formula; space group; theory; result
Ti3Ta3Sn2; Pmm2; r2SCAN meta-GGA; DOS at the Fermi level (SOC included) 0.84 per eV per atom
monoclinic TaNb₄Sn; C2/m; r2SCAN meta-GGA; DOS at the Fermi level (SOC included) 1.02 per eV per atom
monoclinic Ca₃AgAu; Pm; r2SCAN meta-GGA; DOS at the Fermi level (SOC included) 0.58 per eV per atom
tetragonal Ta₅Fe₄Ru; P4/mmm; r2SCAN meta-GGA; "DOS at the Fermi level (SOC included) 0.58 per eV per atom; cohesive energy Ec including the spin-orbit interaction 6.35 eV/atom"
Ba2SnGe2; Cmmm; r2SCAN meta-GGA; DOS at the Fermi level (SOC included) 0.35 per eV per atom
tetragonal TaIr₄Al₅; P4/mmm; r2SCAN meta-GGA; "DOS at the Fermi level (SOC included) 0.17 per eV per atom; cohesive energy Ec including the spin-orbit interaction 5.97 eV/atom"
Ir2Zn3Al8; Cmmm; r2SCAN meta-GGA; "DOS at the Fermi level (SOC included) 0.33 per eV per atom; cohesive energy Ec including the spin-orbit interaction 3.93 eV/atom"
tetragonal ZrPd₁₅Bi₄; P4/mmm; r2SCAN meta-GGA; DOS at the Fermi level (SOC included) 0.67 per eV per atom
orthorhombic Ti₂VPt₅; Ibam; r2SCAN meta-GGA; "DOS at the Fermi level (SOC included) 0.68 per eV per atom; cohesive energy Ec including the spin-orbit interaction 5.83 eV/atom"
orthorhombic SrZnBi₂; Pnma; r2SCAN+rVV10; DOS at the Fermi level (SOC included) 0.13 per eV per atom
cubic HfTiMoRh; F4̄3m; r2SCAN meta-GGA; DOS at the Fermi level (SOC included) 0.79 per eV per atom
monoclinic Pd₂Pt₃Cu₃; C2/m; r2SCAN meta-GGA; DOS at the Fermi level (SOC included) 0.84 per eV per atom
orthorhombic VWMo₄; Cmmm; r2SCAN meta-GGA; DOS at the Fermi level (SOC included) 0.46 per eV per atom
La3Pt3In8; C2/m; r2SCAN meta-GGA; DOS at the Fermi level (SOC included) 0.40 per eV per atom
tetragonal Y₂Pd₂Pt₄P; I4/mmm; r2SCAN meta-GGA; DOS at the Fermi level (SOC included) 0.44 per eV per atom
trigonal Au₆GeBi₂; P3̄m1; r2SCAN meta-GGA; DOS at the Fermi level (SOC included) 0.41 per eV per atom